| Formula | Space group | Method | Result |
|---|---|---|---|
| BaCeCl4 | C2/c | r²SCAN+U | 3p-projected electron count per Cl site in the occupied bands 5.6; Cl 3p-band center vs. VBM (occupied states) -6.10 eV |
| SrPtAl2Ge | I4mm | r2SCAN meta-GGA | 5d-projected electron count per Pt site in the occupied bands 9.1; occupied Pt 5d band centre relative to EF -3.96 eV; 3p-projected electron count per Al site in the occupied bands 2.1; occupied Al 3p band centre relative to EF -3.79 eV; 4s-projected electron count per Ge site in the occupied bands 1.4; occupied Ge 4s band centre relative to EF -8.56 eV |
| AcPtBr | P-3m1 | r²SCAN+rVV10 | 5d-projected electron count per Pt site in the occupied bands 9.0; Pt 5d-band center vs. VBM (occupied states) -2.67 eV; 6d-projected electron count per Ac site in the occupied bands 1.8; 5f-projected electron count per Ac site in the occupied bands 0.4; Ac 5f-band center vs. VBM (occupied states) -2.88 eV; 4p-projected electron count per Br site in the occupied bands 5.3 |
| La3FeGa3Ge2 | P-62m | r2SCAN meta-GGA | 4p-projected electron count per Ge site in the occupied bands 2.8; occupied Ge 4p band centre relative to EF -2.00 eV |
| orthorhombic TiPd martensite | - | r2SCAN meta-GGA | 3d-projected electron count per Ti site in the occupied bands 2.8; occupied Ti 3d band centre relative to EF -1.77 eV; 4d-projected electron count per Pd site in the occupied bands 9.2; occupied Pd 4d band centre relative to EF -3.81 eV |
| NiP2TeO8 | P-1 | r²SCAN+U | 3d-projected electron count per Ni site in the occupied bands 8.1; Ni 3d-band center vs. VBM (occupied states) -2.53 eV; 3p-projected electron count per P site in the occupied bands 1.1; P 3p-band center vs. VBM (occupied states) -5.43 eV; 5s-projected electron count per Te site in the occupied bands 1.6; Te 5s-band center vs. VBM (occupied states) -8.73 eV |
| MgV6O5F19 | P1 | r²SCAN+U+rVV10 | 3d-projected electron count per V site in the occupied bands 2.7; V 3d-band center vs. VBM (occupied states) -4.96 eV; 2p-projected electron count per O site in the occupied bands 4.6; O 2p-band center vs. VBM (occupied states) -3.97 eV; 2p-projected electron count per F site in the occupied bands 5.5; F 2p-band center vs. VBM (occupied states) -4.63 eV |
| Zr3Bi2Te | Cmcm | r2SCAN meta-GGA | 5s-projected electron count per Te site in the occupied bands 1.6; occupied Te 5s band centre relative to EF -12.84 eV; 5p-projected electron count per Te site in the occupied bands 4.3; occupied Te 5p band centre relative to EF -4.65 eV |
| BaRuGaP | P4/nmm | r2SCAN meta-GGA | 4p-projected electron count per Ga site in the occupied bands 2.1; occupied Ga 4p band centre relative to EF -2.37 eV; 3p-projected electron count per P site in the occupied bands 3.8; occupied P 3p band centre relative to EF -4.26 eV |
| tetraarsenic tetrasulfide | C2/c | r²SCAN+rVV10 | 4s-projected electron count per As site in the occupied bands 1.8; As 4s-band center vs. VBM (occupied states) -10.26 eV; 4p-projected electron count per As site in the occupied bands 3.0; 3p-projected electron count per S site in the occupied bands 4.4; S 3p-band center vs. VBM (occupied states) -2.96 eV |
| C13H12ClCuN9S | Cmc21 | r²SCAN+rVV10 | 1s-projected electron count per H site in the occupied bands 0.6; H 1s-band center vs. VBM (occupied states) -7.71 eV; 3p-projected electron count per S site in the occupied bands 4.4; S 3p-band center vs. VBM (occupied states) -1.61 eV; 3p-projected electron count per Cl site in the occupied bands 5.7; Cl 3p-band center vs. VBM (occupied states) -1.59 eV |
| K2Li2PuO4 | C2/m | r²SCAN+U | 3p-projected electron count per K site in the occupied bands 5.9; K 3p-band center vs. VBM (occupied states) -13.80 eV; 6d-projected electron count per Pu site in the occupied bands 1.5; Pu 6d-band center vs. VBM (occupied states) -3.21 eV; 5f-projected electron count per Pu site in the occupied bands 4.9; Pu 5f-band center vs. VBM (occupied states) -1.05 eV |
| Sr2ICl3 | Amm2 | r²SCAN+rVV10 | 5p-projected electron count per I site in the occupied bands 5.8; I 5p-band center vs. VBM (occupied states) -0.57 eV; 3p-projected electron count per Cl site in the occupied bands 5.8; Cl 3p-band center vs. VBM (occupied states) -2.13 eV |
| YMg8Cu4 | I4/mmm | r2SCAN meta-GGA | 4d-projected electron count per Y site in the occupied bands 2.8; occupied Y 4d band centre relative to EF -1.40 eV; 3d-projected electron count per Cu site in the occupied bands 9.8; occupied Cu 3d band centre relative to EF -3.06 eV |
| Hf3TaGa2 | Fmm2 | r2SCAN meta-GGA | 4p-projected electron count per Ga site in the occupied bands 2.5; occupied Ga 4p band centre relative to EF -2.58 eV |
| Ni6ZnAl8 | R-3 | r2SCAN meta-GGA | 3d-projected electron count per Ni site in the occupied bands 8.9; occupied Ni 3d band centre relative to EF -2.25 eV; 3d-projected electron count per Zn site in the occupied bands 9.9; occupied Zn 3d band centre relative to EF -7.30 eV; 3p-projected electron count per Al site in the occupied bands 2.3; occupied Al 3p band centre relative to EF -3.71 eV |
| ScHf2Ir3 | P4/mmm | r2SCAN meta-GGA | 3d-projected electron count per Sc site in the occupied bands 1.8; occupied Sc 3d band centre relative to EF -3.12 eV; 5d-projected electron count per Hf site in the occupied bands 3.0; occupied Hf 5d band centre relative to EF -3.74 eV; 5d-projected electron count per Ir site in the occupied bands 8.0; occupied Ir 5d band centre relative to EF -3.56 eV |
| Zr3TlIn2 | P4/mmm | r2SCAN meta-GGA | 4d-projected electron count per Zr site in the occupied bands 3.1; occupied Zr 4d band centre relative to EF -1.55 eV; 6s-projected electron count per Tl site in the occupied bands 1.2; occupied Tl 6s band centre relative to EF -7.14 eV; 6p-projected electron count per Tl site in the occupied bands 2.2; occupied Tl 6p band centre relative to EF -2.77 eV |
| NaTl2CaCl5 | Cmc21 | r²SCAN+rVV10 | 6s-projected electron count per Tl site in the occupied bands 1.9; Tl 6s-band center vs. VBM (occupied states) -3.12 eV; 6p-projected electron count per Tl site in the occupied bands 0.8; 3p-projected electron count per Cl site in the occupied bands 5.6; Cl 3p-band center vs. VBM (occupied states) -2.00 eV |
| YPt2In | P21/m | r2SCAN meta-GGA | 5p-projected electron count per In site in the occupied bands 2.1; occupied In 5p band centre relative to EF -3.54 eV |
| magnesium tetrafluoroborate | C2/c | r²SCAN+rVV10 | 2p-projected electron count per B site in the occupied bands 0.8; B 2p-band center vs. VBM (occupied states) -4.29 eV; 2p-projected electron count per F site in the occupied bands 5.6; F 2p-band center vs. VBM (occupied states) -2.09 eV |
| La3Si2O8F | C2/c | r2SCAN meta-GGA | 5d-projected electron count per La site in the occupied bands 1.0; La 5d-band center vs. VBM (occupied states) -2.64 eV; 4f-projected electron count per La site in the occupied bands 0.2; La 4f-band center vs. VBM (occupied states) -1.70 eV; 3p-projected electron count per Si site in the occupied bands 0.8; Si 3p-band center vs. VBM (occupied states) -3.61 eV |
| Ra2GdSbO6 | Fm-3m | r2SCAN meta-GGA | 5p-projected electron count per Sb site in the occupied bands 1.1; Sb 5p-band center vs. VBM (occupied states) -3.89 eV; 2p-projected electron count per O site in the occupied bands 5.1; O 2p-band center vs. VBM (occupied states) -1.53 eV |
| Ag3CuRh2O6 | C2/m | r²SCAN+U | 4d-projected electron count per Ag site in the occupied bands 9.7; occupied Ag 4d band centre relative to EF -3.83 eV; 3d-projected electron count per Cu site in the occupied bands 9.1; occupied Cu 3d band centre relative to EF -4.64 eV; 4d-projected electron count per Rh site in the occupied bands 7.2; occupied Rh 4d band centre relative to EF -2.47 eV |
| CaLaRh4Sn2 | P-6m2 | r2SCAN meta-GGA | 5d-projected electron count per La site in the occupied bands 2.0; occupied La 5d band centre relative to EF -2.54 eV; 4f-projected electron count per La site in the occupied bands 0.2; occupied La 4f band centre relative to EF -1.72 eV; 4d-projected electron count per Rh site in the occupied bands 8.6; occupied Rh 4d band centre relative to EF -2.07 eV |
| cubic strontium germanate | - | r2SCAN meta-GGA | 4s-projected electron count per Ge site in the occupied bands 0.6; Ge 4s-band center vs. VBM (occupied states) -8.50 eV; 4p-projected electron count per Ge site in the occupied bands 1.0; Ge 4p-band center vs. VBM (occupied states) -5.28 eV; 2p-projected electron count per O site in the occupied bands 5.2; O 2p-band center vs. VBM (occupied states) -2.43 eV |
| La2Ga3Al5 | Ibam | r2SCAN meta-GGA | 5d-projected electron count per La site in the occupied bands 2.2; occupied La 5d band centre relative to EF -2.60 eV; 4f-projected electron count per La site in the occupied bands 0.2; occupied La 4f band centre relative to EF -1.42 eV; 4s-projected electron count per Ga site in the occupied bands 1.0; occupied Ga 4s band centre relative to EF -7.11 eV |
| KNa2Ag3Cl6 | C2/m | r²SCAN+rVV10 | 3p-projected electron count per K site in the occupied bands 6.0; K 3p-band center vs. VBM (occupied states) -12.28 eV; 4d-projected electron count per Ag site in the occupied bands 9.9; Ag 4d-band center vs. VBM (occupied states) -1.67 eV; 3p-projected electron count per Cl site in the occupied bands 5.7; Cl 3p-band center vs. VBM (occupied states) -2.67 eV |
| PbGa2NpCl8 | P2/m | r²SCAN+rVV10 | 6s-projected electron count per Pb site in the occupied bands 2.0; Pb 6s-band center vs. VBM (occupied states) -6.87 eV; 6p-projected electron count per Pb site in the occupied bands 1.2; 4s-projected electron count per Ga site in the occupied bands 1.9; Ga 4s-band center vs. VBM (occupied states) -2.53 eV; 4p-projected electron count per Ga site in the occupied bands 0.8 |
| CuAg5Ga4 | C2/m | r2SCAN meta-GGA | 3d-projected electron count per Cu site in the occupied bands 9.7; occupied Cu 3d band centre relative to EF -3.43 eV; 4d-projected electron count per Ag site in the occupied bands 9.8; occupied Ag 4d band centre relative to EF -4.96 eV; 4s-projected electron count per Ga site in the occupied bands 1.2; occupied Ga 4s band centre relative to EF -6.45 eV |
| C18H10Cl2 | P-1 | r²SCAN+rVV10 | 2p-projected electron count per C site in the occupied bands 3.0; 1s-projected electron count per H site in the occupied bands 0.7; H 1s-band center vs. VBM (occupied states) -6.67 eV; 3p-projected electron count per Cl site in the occupied bands 5.1; Cl 3p-band center vs. VBM (occupied states) -4.36 eV |
| Y2Se2S | Immm | r²SCAN+rVV10 | 4d-projected electron count per Y site in the occupied bands 1.8; 4p-projected electron count per Se site in the occupied bands 4.7; Se 4p-band center vs. VBM (occupied states) -1.80 eV; 3p-projected electron count per S site in the occupied bands 4.8; S 3p-band center vs. VBM (occupied states) -2.23 eV |